DFT results

With HSE06 hybrid DFT, we obtain for Sr₃TaNbO₈ (R3m) (remark: doubtful: the cell and its end members may not have kept one structure) an energy of mixing from Sr3Ta2O8 and Sr3Nb2O8 in the R-3m structure of 0.066 meV/atom.